Computed values

DFT (PBEsol) gives RbNaZrF6 (P312) a static ε_r of 5.3.

r2SCAN meta-GGA predicts that Cs2CaMgI2Br4 (I4/mmm) has a theoretical band-gap energy of 4.27 eV.

MACE-MPA-0 (machine-learned potential) gives WAs2 (tungsten diarsenide) (P6_3/mmc) (remark: doubtful: it relaxed to a cell whose proportions differ from the given one's by over 8%; without LO-TO splitting) a top zone-centre optical mode of 280 1/cm.

DFT (PBEsol) predicts that Nb2TiMo (Cmm2) has an electron-phonon resistivity at 300 K of 33.6 micro-ohm cm.

r2SCAN meta-GGA gives Be2LiGaSe4 (I-42m) a volume per atom of 19.8 A^3/atom.

HSE06+D3(BJ) predicts that P4SeS (P-1) (remark: doubtful: it includes the strain energy of another functional's geometry) has a mixing energy relative to P2Se and P2S in the P21/m structure of -1.441 meV atom⁻¹.

r2SCAN+D3(BJ) predicts that ordered AlAs0.25P0.75 (P3m1) has a theoretical band-gap energy of 2.03 eV.

HSE06 hybrid DFT predicts that dreyerite (bismuth orthovanadate) has a formation enthalpy of -2.02 eV/atom.

HSE06 hybrid DFT predicts that Ti2TaNbCu8 (C2/m) has a mean density of states in a window of roughly ±0.4 eV centred on E_F of 0.335 states/eV per atom.

r2SCAN+D3(BJ) predicts that Hf3S5Se (Cm) has a formation enthalpy of -1.83 eV/atom.

r2SCAN meta-GGA gives Sr2Ag2AsPO8 (Amm2) (remark: doubtful: two programs disagree under PBEsol) a mean bond length at the As site for 4-fold coordination of 1.691 Å.

r2SCAN meta-GGA gives B5N3P2 (Cm) a mean density of states in a window of roughly ±0.4 eV centred on E_F of 0.128 states/eV per atom.